Simulation summary

Li3 Np2 Se6 Y1 in #12 | r²SCAN | Np-site μ_spin magnitude (incl. SOC) 3.59 Bohr magnetons | total spin magnetization with SOC 7.76 μB per formula unit